{"formula": "TiN(100) (clean surface)", "case": "reaction IMe → C5H7N2* + H* (by C-H scission, with the H going to the surface's N; IMe = 1,3-dimethylimidazol-2-ylidene), cell footprint 1.16 nm²", "xc": "optB88-vdW//r²SCAN+rVV10", "remark": "not checked against measurements", "reaction energy (from the separated reactants to the adsorbed products) [eV]": -0.71}
{"formula": "diamond cubic Si", "sg": "Fd-3m", "case": "Tl on Si's site, in its lowest form at each charge", "xc": "r2SCAN meta-GGA", "isotropic principal value of the elastic dipole (positive if it expands the crystal) (charge -1, Fermi level at the valence band top) [eV]": 7.3}
{"formula": "reaction Sc(acac)2* → Sc(acac)* + acac* on Sc/Si-terminated ScSi(010) (axes c < a < b)", "case": "acac: acetylacetonate", "xc": "optB88-vdW//rev-vdW-DF2", "remark": "the same calculation in rev-vdW-DF2 missed its lab check; the program warned about an electronic state; only an estimate, as no saddle converged", "activation barrier from the adsorbed reactant [eV]": 2.05}
{"formula": "Dy2O3", "sg": "Ia-3", "case": "P on O's site, with chemical potentials relative to the elements of 0 eV for P and 0 eV for O", "xc": "r²SCAN with HSE06 band edges", "remark": "the guest's 4f shell is frozen; not checked against measurements", "formation energy with Fermi level at valence band top (charge +3) [eV]": -0.73, "formation energy with Fermi level at valence band top (charge +2) [eV]": 2.04, "formation energy with Fermi level at valence band top (charge +1) [eV]": 3.97, "formation energy with Fermi level at valence band top (charge 0) [eV]": 7.57, "formation energy with Fermi level at valence band top (charge -1) [eV]": 10.80, "formation energy with Fermi level in mid gap [eV]": 6.69}